Simulation summary

NaAsF4 in R-3m, #166, at the lattice parameters of NaSbF4 by LDA → theoretical electronic band gap 3.78 eV
Li3Pb intermetallic in Fm-3m, #225, at the lattice parameters of Li3Ga by PBE+D3 → theoretical electronic band gap 0.00 eV
LaYSc2O6 in P-3m1, +1.5% biaxial strain in the (0001) plane by MS2 → theoretical electronic band gap 3.62 eV
rubidium lithium vanadium sulfide (Rb2LiVS4) in Fddd, #70, at the lattice parameters of Cs2LiVS4 by r²SCAN → theoretical electronic band gap 1.89 eV
Hf5CoSn3 intermetallic in P63/mcm, #193 by SCAN → theoretical electronic band gap 0.00 eV
scandium tantalate in Pnc2, #30, -0.8% [001] uniaxial strain by HSE06+D3(BJ) → theoretical electronic band gap 5.23 eV
vanadium rhenium telluride (VReTe4) in P-6m2, #187, at p = 0.5 GPa by r2SCAN+rVV10 → theoretical electronic band gap 0.00 eV
IrRuCo2 in P4/mmm by GGA-PBEsol → theoretical electronic band gap 0.00 eV
Se5S in P1, #1, +2% [001] uniaxial strain by GLLB-SC → theoretical electronic band gap 1.74 eV
t-zirconium dioxide by PW91 → theoretical electronic band gap 4.05 eV; vs experiment: band gap 5.8 eV (tetragonal)
PbSi5 in C2/m, +1% biaxial strain in the (010) plane by GGA-PBEsol → theoretical electronic band gap 0.00 eV
cubic STO, under biaxial strain of +1.6% in the (001) plane by HSE06 → theoretical electronic band gap 3.15 eV; vs experiment: unstrained SrTiO3 (Pm-3m): band gap 3.2 eV (298 K)